We ran HSE06 on r2SCAN+rVV10 geometries on a freestanding ZrO2 membrane with (-101) faces and 8 cation layers, derived from the monoclinic P21/c polymorph (at +3% biaxial strain, bare) (remark: not checked against measurements; the k-mesh can miss a band edge) and found that its χ (bulk CBM, two-surface average) is 1.90 eV. We ran r2SCAN+rVV10 on a freestanding (010)-oriented HfO2 thin film 8 cation layers thick, cut from the ferroelectric orthorhombic Pca2_1 phase (polar axis c, bare) (remark: not checked against measurements; the k-mesh can miss a band edge) and found that its χ (bulk CBM, two-surface average) is 2.81 eV.